First-principles data

Within r2SCAN meta-GGA, a Po substitutional on Te (Po_Te) in a sheet of Ti2TeSe6 (1 out of 5) is found to have a theoretical largest energy gap near the Fermi level of 0.412 eV and a theoretical electronic gap between occupied and empty levels of 0.412 eV.
Within r2SCAN meta-GGA, a (001)-oriented surface of ZrPtSi2 in Cmcm, #63 (slab thickness = 7.8 Å) is found to have a mean density of states in a window of roughly ±0.2 eV centred on EF of 0.506 states/eV per atom.
Within DFT (PBEsol), Ta4NbMo in P4/mmm is found to have a mean density of states in a window of roughly ±0.4 eV centred on EF of 1.132 states/eV per atom.
Within r2SCAN meta-GGA, Fe substituting for Cu (next to 10 Cu and 2 In) in Cu7In in Fm-3m (1 in 28) is found to have a ΔE_sub of 0.63 eV.
Within HISS, a (0001)-oriented surface of hexagonal LaH3O3 (slab thickness = 7.6 Å) is found to have a theoretical minimum direct band gap of 6.501 eV.
A P substitutional on S (P_S) (next to 1 Ca and 5 Sr) in ordered Sr0.75Ca0.25S in Cmmm, #65 (1 out of 16) was studied in DFT-LDA, where its theoretical largest energy gap near the Fermi level equals 1.708 eV and its theoretical electronic gap between occupied and empty levels equals 0.000 eV.
Within HSE06 hybrid DFT, a Pd substitutional on Al (Pd_Al) in RuAl2 in I4/mmm, #139 (dopant: Pd, 25%) (remark: doubtful) is found to have a total spin moment ms of the cell of 0.037 μ_B and a largest on-site spin moment of 0.036 μ_B.
Within SevenNet-l3i5 (machine-learned potential), TaNO in I41md is found to have an elastic constant C44 of 30.37 GPa, a polycrystalline Poisson's ratio ν (Hill average) of 0.381, an isotropic aggregate VP of 5.719 km s⁻¹, a transverse acoustic velocity vT in polycrystalline form of 2.507 km s⁻¹ and a Debye temperature from elastic wave velocities of 355.4 K.
Ca2Pt3InAl4 in P-4m2, #115 was studied in DFT (PBEsol), where its mean density of states in a window of roughly ±0.4 eV centred on EF equals 0.470 states/eV per atom.
Within PET-OMAD-S (machine-learned potential), CaCuZnAl in R3m, #160 is found to have a formation energy from the elements of -0.24 eV/atom.
Sn3PbSe2Te2 in Imm2, #44 was studied in DFT (PBEsol), where its V/N equals 29.2 Å^3/atom.
A (110)-oriented surface of SrCu3Ge2 in C2/m, #12 (slab thickness = 11.6 Å) was studied in DFT (PBEsol), where its mean density of states in a window of roughly ±0.2 eV centred on EF equals 0.475 states/eV per atom.